First-principles data

In₂AlAs₂Sb (space group No. 44), indium-site lead (next to 4 As), on 1 of 10 sublattice sites / PBE+D3(BJ) (remark: doubtful: it includes the strain energy of another functional's geometry) / energy of substitution 1.0 eV
Mo₄Se₅Te₃ (space group No. 156), selenium-site antimony (site 2 of 5), on 1 of 15 sublattice sites / DFT (PBEsol) (remark: doubtful: it includes the strain energy of another functional's geometry) / energy of substitution 1.8 eV
GeSi₂N₄ (space group No. 6), nitrogen-site selenium (site 4 of 8), on 1 of 16 sublattice sites / PBE+D3(BJ) (remark: doubtful: it includes the strain energy of another functional's geometry) / energy of substitution 5.5 eV
KIn₄ (space group No. 139), potassium-site cesium, on 1 of 5 sublattice sites / PET-MAD-S 1.6 (machine-learned potential) / energy of substitution 0.2 eV
2H-SiC (space group P63mc), B substituting for C, 1 in 18 / DFT (PBE) (remark: doubtful: it includes the strain energy of another functional's geometry) / energy of substitution 2.2 eV
GaBN2 (space group P3m1), Pb substituting for Ga (site 1 of 3), 1 in 12 / DFT (PBEsol) / energy of substitution 6.3 eV
W₂B (space group No. 140), tungsten-site molybdenum, on 1 of 16 sublattice sites / r2SCAN meta-GGA / energy of substitution -0.1 eV
Cu₂ZnSiSe₄ (space group No. 82), zinc-site gallium, on 1 of 4 sublattice sites / SevenNet-l3i5 (machine-learned potential) / energy of substitution 0.4 eV
Co₃S₄ (space group No. 141), cobalt-site aluminum (6-fold site), on 1 of 12 sublattice sites / PET-OMat-S (machine-learned potential) (remark: doubtful: the cells may differ in a second way, such as a distortion that only some of them made, so their differences needn't come from the stated change) / energy of substitution -0.8 eV
W₄SeTe₇ (space group No. 156), tungsten-site antimony (site 2 of 4), on 1 of 12 sublattice sites / rVV10 / energy of substitution 2.7 eV
GaAlN₂ (space group No. 8), gallium-site boron (site 1 of 2), on 1 of 8 sublattice sites / SevenNet-l3i5 (machine-learned potential) / energy of substitution 0.6 eV
AcH₂ (space group No. 225), hydrogen-site fluorine, on 1 of 32 sublattice sites / DFT (PBEsol) / energy of substitution -4.5 eV
rock-salt NaF (space group Fm-3m), Hg substituting for Na, 1 in 16 / DFT (PBE) / energy of substitution 4.5 eV
pyrochlore La2Ti2O7 (space group Fd-3m), Al substituting for Ti, 1 in 8 / PET-OMat-S (machine-learned potential) / energy of substitution 2.4 eV
NbMoS4 (space group Cm), Bi substituting for S (site 1 of 4), 1 in 24 / PBE+D3(BJ) / energy of substitution 1.8 eV
Sn₃SiO₈ (space group No. 65), oxygen-site fluorine (next to 1 Si and 2 Sn), on 1 of 16 sublattice sites / SevenNet-l3i5 (machine-learned potential) / energy of substitution -0.2 eV
MgZn5O6 (space group Cm), Cu substituting for Zn (site 5 of 5), 1 in 15 / DFT (PBE) / energy of substitution 2.6 eV
Pt₃Se₄Te₂ (space group No. 156), tellurium-site arsenic (site 1 of 2), on 1 of 8 sublattice sites / PBE+D3(BJ) / energy of substitution 0.1 eV
Zr₄CN₃ (space group No. 10), nitrogen-site selenium (site 1 of 3), on 1 of 12 sublattice sites / r2SCAN meta-GGA / energy of substitution 3.6 eV
Pb₂ZrTiO₆ (space group No. 25), oxygen-site fluorine (next to 2 Ti), on 1 of 24 sublattice sites / r2SCAN meta-GGA (remark: doubtful: it includes the strain energy of another functional's geometry) / energy of substitution 0.1 eV
SbSeI (space group No. 14), selenium-site arsenic, on 1 of 12 sublattice sites / r²SCAN+rVV10 (remark: doubtful: it includes the strain energy of another functional's geometry) / energy of substitution 1.6 eV
TaNb₂CN₂ (space group No. 156), niobium-site zirconium (next to 3 C and 3 N), on 1 of 8 sublattice sites / DFT (PBE) / energy of substitution 0.3 eV
In₃AsSb₂ (space group No. 8), antimony-site silicon, +2.25% (001) epitaxial strain, dopant fraction 1/10 / r²SCAN+D4 (remark: doubtful: it includes the strain energy of another functional's geometry) / energy of substitution 1.3 eV
NbMoB4 (space group P6/mmm), W substituting for Nb, 1 in 4 / PET-OMAD-S (machine-learned potential) / energy of substitution 1.8 eV
KH₂PO₃Te (space group No. 8), phosphorus-site arsenic, on 1 of 4 sublattice sites / SevenNet-l3i5 (machine-learned potential) (remark: doubtful: it relaxed to a cell whose proportions differ from the given one's by over 8%) / energy of substitution 2.1 eV
Heusler LiAg₂In, silver-site magnesium, on 1 of 16 sublattice sites / r²SCAN+D3(BJ) (remark: doubtful: it includes the strain energy of another functional's geometry) / energy of substitution 0.0 eV
SrAg₄SbBi (space group No. 160), silver-site mercury (next to 9 Ag, 1 Bi, 3 Sb and 1 Sr), on 1 of 16 sublattice sites / DFT (PBEsol) / energy of substitution 0.5 eV
Sn₂Si₃C₄Ge (space group No. 8), carbon-site boron (site 4 of 4), on 1 of 12 sublattice sites / r²SCAN+SOC (remark: doubtful: it includes the strain energy of another functional's geometry) / energy of substitution -0.4 eV
Pd, substitutional cobalt, on 1 of 27 sublattice sites / DFT (PBEsol) / energy of substitution 0.2 eV
cubic Co₃O₄, cobalt-site iron (4-fold site), on 1 of 12 sublattice sites / DFT (PBE) / energy of substitution -0.3 eV
InGa₅N₆ (space group No. 156), nitrogen-site oxygen (site 1 of 6), on 1 of 18 sublattice sites / DFT-LDA (remark: doubtful: it includes the strain energy of another functional's geometry) / energy of substitution -0.9 eV
WMoTe₄ (space group No. 11), tellurium-site bismuth (site 3 of 4), on 1 of 16 sublattice sites / DFT (PBE) (remark: doubtful: it includes the strain energy of another functional's geometry) / energy of substitution 1.1 eV